Calculated properties

elementary step Al(CH3)2Cl* → Al(CH3)Cl* + CH3* on Al3Sc(111) (Al/Sc termination) precovered with 3.0 Cp per nm², 2.03 nm² cell by optB88-vdW//rev-vdW-DF2 (remark: the same calculation in rev-vdW-DF2 missed its lab check on clean surfaces' barriers; the surface itself rearranges; may include a further rebuilding of the surface; the clean surface's cell may differ in width) → ETS(covered) − ETS(clean), both relative to the gas phase 0.87 eV
reaction CoCp(CO)2* → CoCp(CO)* + CO* on Si-terminated CoSi2(111) precovered with 8.1 H per nm², 1.49 nm² cell by RPBE//rev-vdW-DF2 (remark: the layer has a lower arrangement that the search missed; it binds differently on the clean surface) → ETS(covered) − ETS(clean), both relative to the gas phase -0.13 eV
N2O(ads) → NO(ads) + N(ads) on acetylacetonate-covered Mo(110) (2.3 ligands/nm²), 1.75 nm² cell, acac: acetylacetonate by r2SCAN+rVV10//rev-vdW-DF2 (remark: the same calculation in rev-vdW-DF2 missed its lab check on clean surfaces' barriers; the layer has a lower arrangement that the search missed; the barrier may be too high, as the path starts above the reactants' lowest state; the layer rearranges into a higher form than its reference, and a lower one may exist; the clean surface's cell may differ in width; the clean surface's value is doubtful) → ETS(covered) − ETS(clean), both relative to the gas phase 0.36 eV
reaction Ti(N(CH3)2)2Cl2* → Ti(N(CH3)2)2Cl* + Cl* on Al-terminated γ-TiAl(110) precovered with 3.7 N(CH3)2 per nm², 1.37 nm² cell by RPBE//rev-vdW-DF2 (remark: may include the slab's own magnetism; the program warned about an electronic state; the layer rearranges into a higher form than its reference, and a lower one may exist; it binds differently on the clean surface) → ETS(covered) − ETS(clean), both relative to the gas phase 3.74 eV